Simulation summary

[r2SCAN+rVV10] melt-quenched amorphous (Ti0.6Zr0.4)O2 (remark: a learned potential made the glass): harmonic vibrational heat capacity per unit mass at 500 K = 0.680 J/(g K), harmonic vibrational heat capacity per unit mass at 600 K = 0.705 J/(g K)
[hybrid DFT (HSE06)] melt-quenched amorphous Nb2O5, F atom occupying an O site (remark: this method failed its lab check; a learned potential made the glass): standard deviation of the (+1/0) charge transition level above the VBM across sites = 0.18 eV, standard deviation of the (0/-1) charge transition level above the VBM across sites = 0.11 eV
[DFT (r2SCAN)] amorphous cobalt-chromium-silicon (62 at.% Co, 20 at.% Cr and 18 at.% Si) (remark: a learned potential made the glass; some cells are partly ordered; this method failed its lab check): phonon contribution to the thermal conductivity at room temperature = 0.89 W/mK
[DFT (r2SCAN)] melt-quenched amorphous Hf-Al-Zr-O (cation ratio Hf:Al:Zr = 72:17:11) (remark: a learned potential made the glass): DC dielectric constant = 18.981